ordered Ta0.5Nb0.5Ru2Rh (space group P4/mmm), titanium substituting for niobium, 1/4 substitution by optPBE-vdW (remark: doubtful: it includes the strain energy of another functional's geometry) => substitutional energy -0.2 eV
CaCuBi (space group P4/nmm), Sn substituting for Bi, 1 in 8 by DFT-PBEsol => substitutional energy -0.1 eV
TaNb2Mo5 (space group I4/mmm), zirconium substituting for niobium, 1/8 substitution by PET-MAD-S 1.6 (machine-learned potential) => substitutional energy 0.3 eV
Cr3Ir (space group Pm-3n), Mo substituting for Ir, 1 in 8 by PET-MAD-S 1.6 (machine-learned potential) => substitutional energy 0.9 eV
CsB3H3 (space group Fm-3m), carbon substituting for boron, 1/24 substitution by MACE-MPA-0 (machine-learned potential) => substitutional energy 0.7 eV
eta-carbide Nb3Cr3C, hafnium substituting for niobium, 1/12 substitution by DFT-HSE06 => substitutional energy 0.2 eV
Ga4Al2P3As3 (space group P-4m2), indium substituting for gallium (site 1 of 2), 1/16 substitution by DFT-r2SCAN => substitutional energy 0.4 eV
Ti3CN2 (space group P21/m), germanium substituting for carbon, 1/4 substitution by DFT-PBEsol => substitutional energy 4.5 eV
Hf4RhAu (space group P4/mmm), yttrium substituting for hafnium (13-fold site), 1/16 substitution by DFT-HSE06 => substitutional energy 0.9 eV
rock-salt YN (space group Fm-3m), cerium substituting for yttrium, 1/16 substitution by DFT-r2SCAN => substitutional energy 0.6 eV
ordered Ta0.25Nb0.75As0.5P0.5 (space group P1), tungsten substituting for niobium (next to 2 As and 4 P), 1/9 substitution by SCAN (remark: doubtful: it includes the strain energy of another functional's geometry) => substitutional energy 1.6 eV
PuNi5 (space group P6/mmm), gold substituting for nickel (6-fold site), 1/30 substitution by DFT-PBEsol => substitutional energy 0.4 eV
Zn2Ti3O8 (space group C2/m), Sb substituting for Zn, 1 in 4 by DFT-r2SCAN => substitutional energy 2.5 eV
LaHfNO2 (space group I212121), sulfur substituting for nitrogen, 1/6 substitution by DFT-HSE06 => substitutional energy 1.8 eV
Mg2AgInTe4 (space group I-42m), gallium substituting for indium, 1/4 substitution by PBEsol+D3(BJ) (remark: doubtful: it includes the strain energy of another functional's geometry) => substitutional energy -0.1 eV
SnSiGe2 (space group Pmc21), Al substituting for Sn (site 2 of 2), 1 in 8 by DFT (LDA) (remark: doubtful: it includes the strain energy of another functional's geometry) => substitutional energy -0.1 eV
CdAl2Te4 (space group P-42m), magnesium substituting for aluminum, 1/8 substitution by MACE-MPA-0 (machine-learned potential) => substitutional energy -0.5 eV
SnSb4Se7 (space group P21/m), In substituting for Sn, 1 in 4 by DFT-HSE06 (remark: doubtful: it includes the strain energy of another functional's geometry) => substitutional energy 0.5 eV
luzonite Cu3AsS4, lead substituting for copper (site 1 of 2), 1/15 substitution by PBEsol+D3(BJ) (remark: doubtful: it includes the strain energy of another functional's geometry) => substitutional energy 1.1 eV
Zr2PtPdAl2 (space group P-6m2), copper substituting for palladium, 1/6 substitution by DFT-PBEsol (remark: doubtful) => substitutional energy 1.2 eV
Ag5Sn (space group R32), magnesium substituting for silver (next to 10 Ag and 2 Sn), 1/20 substitution by DFT-PBEsol (remark: doubtful) => substitutional energy -0.6 eV
MgTaRh2 (space group P4/mmm), W substituting for Ta, 1 in 8 by AM05 (remark: doubtful: it includes the strain energy of another functional's geometry) => substitutional energy 0.5 eV
Ca2VIr3 (space group P63/mmc), molybdenum substituting for vanadium, 1/6 substitution by MS-B86bl (remark: doubtful: it includes the strain energy of another functional's geometry) => substitutional energy 0.5 eV
V3Cr2 (space group I4/mmm), tungsten substituting for chromium, 1/10 substitution by DFT-r2SCAN => substitutional energy 0.0 eV